Within DFT-r2SCAN, the B-doped (10-13)[1-210] symmetric tilt grain boundary in hcp Ru (interstitial segregant, 4.5 atoms/nm² of boundary) is found to have a minimum B-Ru distance of 2.12 Å, a Bader charge of the B solute of -0.06 e and a grain boundary expansion relative to the clean boundary, measured along the boundary normal of 0.13 Å.